Computed values

Task: estimate the DFT-LDA result for ScInGaAlAs$_{4}$ [No. 6].
Answer: average volume per atom 24.7 Å3/atom

Task: estimate the GGA-PBEsol result for U$_{4}$SbPN$_{4}$ [No. 65].
Answer: average volume per atom 16.7 Å3/atom

Task: estimate the GGA-PBEsol result for V$_{3}$Mo$_{2}$Sn [No. 65].
Answer: average volume per atom 14.8 Å3/atom

Task: estimate the PET-OMat-S (machine-learned potential) result for Hf$_{3}$ZnGa$_{3}$ [No. 12].
Answer: average volume per atom 18.1 Å3/atom

Q: What does SevenNet-0 (machine-learned potential) give for CrCo$_{5}$ [No. 6]?
A: The average volume per atom is 10.6 Å3/atom.

Task: estimate the SevenNet-0 (machine-learned potential) result for RhGa4 [P-421c] (remark: doubtful: it relaxed to a cell whose proportions differ from the given one's by over 8%).
Answer: average volume per atom 17.2 Å3/atom

Q: What does vdW-DF3-opt1 give for La$_{4}$PSe$_{3}$ [No. 139]?
A: The average volume per atom is 27.4 Å3/atom.

Task: estimate the GGA-PBEsol result for La$_{2}$Au$_{2}$Ga [No. 127].
Answer: average volume per atom 24.8 Å3/atom

Q: What does GGA-PBEsol give for FePdNi [No. 107]?
A: The average volume per atom is 12.2 Å3/atom.

Q: What does PET-OMat-S (machine-learned potential) give for CaCu$_{2}$In [No. 51]?
A: The average volume per atom is 19.5 Å3/atom.

Task: estimate the HSE result for ordered Cu$_{2}$GeSe$_{2.5}$S$_{0.5}$ [No. 1].
Answer: average volume per atom 21.2 Å3/atom

Task: estimate the r²SCAN result for Sc$_{2}$S$_{3}$ [No. 70].
Answer: average volume per atom 21.4 Å3/atom

Q: What does GGA-PBEsol give for Sc$_{3}$Ru$_{2}$Cu [No. 123]?
A: The average volume per atom is 16.2 Å3/atom.

Q: What does GGA-PBEsol give for RuPd$_{5}$GeSi$_{2}$ [No. 38]?
A: The average volume per atom is 14.2 Å3/atom.

Task: estimate the r2SCAN+SOC result for CaMgLaAg [P4mm].
Answer: average volume per atom 28.7 Å3/atom

Task: estimate the GGA-PBEsol result for Rh$_{2}$CuAl$_{3}$ [No. 10].
Answer: average volume per atom 13.1 Å3/atom

Task: estimate the GGA-PBEsol result for CoNi$_{3}$Cu$_{3}$ [No. 160].
Answer: average volume per atom 10.8 Å3/atom

Q: What does r2SCAN+rVV10 give for BaNi$_{3}$ [No. 166]?
A: The average volume per atom is 18.9 Å3/atom.

Q: What does MACE-MPA-0 (machine-learned potential) give for Pt6PbAl [P4/mmm]?
A: The average volume per atom is 16.4 Å3/atom.

Task: estimate the r²SCAN result for LaPtGe$_{2}$ [No. 11].
Answer: average volume per atom 21.1 Å3/atom

Q: What does PET-OMAD-S (machine-learned potential) give for Sr$_{2}$ScAgTe$_{4}$ [No. 10]?
A: The average volume per atom is 30.3 Å3/atom.

Q: What does r²SCAN give for ordered Zn$_{0.5}$Hg$_{0.5}$S$_{0.25}$Se$_{0.75}$ [No. 8]?
A: The average volume per atom is 25.1 Å3/atom.

Task: estimate the r2SCAN+D3(BJ)-ATM result for BaAs$_{3}$ [No. 14].
Answer: average volume per atom 28.6 Å3/atom

Task: estimate the rVV10 result for In$_{2}$Sb$_{4}$Se$_{4}$Te$_{5}$ [No. 8].
Answer: average volume per atom 31.1 Å3/atom